Computed values

Formula, Symmetry, System, Functional, Remark, γ_surf [J/m²]
orthorhombic Cs2LiTaO4 (012) surface, Fddd, -, r²SCAN, -, 0.2
cubic Mn4Ni3As4 (411) surface, P-43m, -, r²SCAN, -, 1.3
AlAsO4, I-4, (101) surface, r²SCAN, may be polar, 1.3
Mn4GeSi3, Pm, (101) surface, r²SCAN, -, 1.5
rhombohedral MgMo3Te4I4 (10-11) surface, R3m, -, r²SCAN+rVV10, -, 0.3
tetragonal ErGa6 (101) surface, P4/nbm, -, r²SCAN, -, 0.9
TlAgS, Pbca, (001) surface, r²SCAN, -, 0.2
trigonal HgGa2 (0001) surface, P-3m1, -, r²SCAN+rVV10, perhaps lowered by a distortion, 0.6
Os4AlSi3, R3, (01-12) surface, r²SCAN, -, 2.5
Na6LaSb3, R-3m, (10-14) surface, r²SCAN, -, 0.4
hexagonal Ti3SiB4 (10-12) surface, P-6m2, -, GGA-PBEsol, -, 3.1
Na4Pb2Sb2IBr, R3m, (0001) surface, r²SCAN+rVV10, may be polar, 0.4
rhombohedral As2Te2O9 (01-18) surface, R-3c, -, r²SCAN, -, 0.7
cubic yttrium dodecaboride (110) surface, Fm-3m, -, r²SCAN, -, 2.6
Ag2Mg5Cd3I18, P321, (01-11) surface, r²SCAN+rVV10, -, 0.2
tetragonal Pt5SbTe2 (001) surface, I4/mmm, -, r²SCAN+D4, -, 0.3